Calculations on NbCo8 (I4/mmm) with r2SCAN yield a magnetic moment per atom of 1.32 μB per atom.
Calculations on CoAl2SO8 (Cmmm) (-0.8% biaxial strain in the (001) plane) with HSE06 yield a magnetic moment per atom of 0.08 μB per atom.
Calculations on Mn2RuAuSb2 (P-4m2) (+3% uniaxial strain along [110], other dimensions held) with LDA yield a magnetic moment per atom of 1.18 μB per atom.
With PBEsol, we obtain for Ti2Fe7 (Fmmm) a magnetic moment per atom of 1.15 μB per atom.
Calculations on MoRu3Co2 (P-6m2) with r2SCAN yield a magnetic moment per atom of 0.65 μB per atom.
With mBEEF, we obtain for La6IrO12 (R-3) (+3% biaxial strain in the (0001) plane, other dimensions held) a magnetic moment per atom of 0.16 μB per atom.
Calculations on Co3Ni4 (I4/mmm) with r2SCAN yield a magnetic moment per atom of 1.17 μB per atom.
With LDA, we obtain for URu3B2 (P6/mmm) a magnetic moment per atom of 0.20 μB per atom.
Calculations on MnPt3 (P4/mmm) (+2.4% biaxial strain in the (001) plane) with PBEsol yield a magnetic moment per atom of 0.00 μB per atom. Experimentally, unstrained MnPt3 (Cu3Au type, Pm-3m) has a saturation moment per atom of 1.03 μB (77 K).
Calculations on MgNi2O4 (I41/a) (spins ferromagnetic) with LDA+U yield a magnetic moment per atom of 0.29 μB per atom.
Calculations on MoTiSSe3 (Pm) (on the lattice of HfTiSSe3) with vdW-DF2 yield a magnetic moment per atom of 0.24 μB per atom.
Calculations on Pd6NiAg (P4/mmm) (+1% uniaxial strain along [001]) with WC (remark: doubtful) yield a magnetic moment per atom of 0.17 μB per atom.
Calculations on TiCr2MnO8 (Cm) with HSE06 yield a magnetic moment per atom of 0.58 μB per atom.
Calculations on pyrite-type MnTe2 (Pa-3) with LDA yield a magnetic moment per atom of 1.43 μB per atom.
With r2SCAN, we obtain for DyLi2Pb (Fm-3m) a magnetic moment per atom of 1.13 μB per atom.
With PBEsol, we obtain for epsilon-Co (P4132) (-1.5% biaxial strain in the (110) plane) a magnetic moment per atom of 1.60 μB per atom. Experimentally, unstrained Co (P63/mmc) has a saturation moment per atom of 1.7 μB (bulk).